Simulation summary

When pyrochlore Gd2Mn2O7 is calculated with r2SCAN meta-GGA, the shear modulus is 115 GPa and the Young's modulus is 290 GPa.